Simulation summary

With HSE06, we obtain for La2NiP2 (I4/mmm, No. 139) ((100)-plane biaxial strain: +3%) a lowest ω_opt(Γ) (< 0 if imaginary) of 65.78 cm^-1.